amorphous form of InGaZnO₄, Zn atom (neighbours O at 1.93, 1.93, 1.96 and 2.12 Å; nearest metal Zn at 2.94 Å; 3.39 Å from the defect) at an O vacancy (charge +2; the missing O was bonded to 2 In and 1 Zn; nearest metals Zn at 2.0 Å, In at 2.1 Å, In at 2.3 Å, Zn at 2.7 Å and Zn at 3.1 Å)
functional: r²SCAN
remark: not checked against measurements; a learned potential made the glass; without the cell's charged background, about 0.2 eV higher per unit of positive charge; with the core hole its sign may differ
initial-state Zn 1s core-level binding energy shift relative to the Zn average in the defect-free film: -0.02 eV
change in the atom's initial-state Zn 1s binding energy on introducing the defect: -0.82 eV